{"compound": "monoclinic Cs2HgSe2", "space_group": "C2/m", "method": "GGA-PBEsol", "direction-averaged hole mass mh (harmonic mean) [m0]": 0.776}